With r²SCAN, we obtain for Ti3Ge (1 1 0) [I-4] a work function of 3.7 eV. With r²SCAN, we obtain for the (01-15) surface of ThHf2ZrN4 [R-3m] a work function of 2.8 eV.